{"formula": "In-Ga-O in the amorphous phase (In:Ga at. ratio 3:1)", "case": "In atom (bonded to 5 O; 2.84 Å from the defect) at an O vacancy (charge +2; the missing O was bonded to 3 In; nearest metals In at 2.4 Å, In at 2.6 Å, In at 2.8 Å, In at 2.8 Å and Ga at 2.9 Å)", "xc": "r²SCAN", "remark": "not checked against measurements; a learned potential made the glass; without the cell's charged background, about 0.2 eV higher per unit of positive charge; with the core hole its sign may differ", "initial-state chemical shift of the In 1s binding energy from its mean in the defect-free film [eV]": 0.53, "In 1s binding energy shift without final-state effects, relative to the same atom in the absence of the defect [eV]": 0.15}